{"compound": "Au(110)/ZrSe₂ monolayer", "method": "r2SCAN+rVV10", "change in vacuum level upon adsorption of the 2D material [eV]": 0.032}
{"compound": "Ag(110)/MoSe₂ monolayer", "method": "r2SCAN+rVV10", "change in vacuum level upon adsorption of the 2D material [eV]": 0.061}
{"compound": "AuAl₂(111)/SnO monolayer", "method": "r2SCAN+rVV10", "remark": "the sheet didn't stay whole", "change in vacuum level upon adsorption of the 2D material [eV]": -0.543}
{"compound": "AuAl₂(111)/GeS monolayer", "method": "r2SCAN+rVV10", "remark": "the sheet didn't stay whole", "change in vacuum level upon adsorption of the 2D material [eV]": -0.060}
{"compound": "monolayer α-In2Se3 (tetrahedral In down) on Pt(110)", "method": "r2SCAN+rVV10", "remark": "the sheet didn't stay whole", "change in vacuum level upon adsorption of the 2D material [eV]": 0.020}
{"compound": "monolayer BiOI on Sb(01-12)", "method": "r2SCAN+rVV10", "change in vacuum level upon adsorption of the 2D material [eV]": 0.227}
{"compound": "1T-TaS₂/SnS monolayer", "method": "r2SCAN+rVV10", "change in vacuum level upon adsorption of the 2D material [eV]": -0.569}
{"compound": "Pd(110)/arsenene monolayer", "method": "r2SCAN+rVV10", "remark": "the sheet didn't stay whole", "change in vacuum level upon adsorption of the 2D material [eV]": -0.354}